{"formula": "rock-salt MnO", "sg": "Fm-3m", "case": "(001)-oriented surface, 17.4 Å thick film", "xc": "GGA-PBEsol", "remark": "not the ground state", "work function [eV]": 3.04}
{"formula": "ScB2N3", "sg": "C2/m", "case": "(100)-oriented surface, 5.3 Å thick film", "xc": "GGA-PBE", "remark": "doubtful", "work function [eV]": 4.31}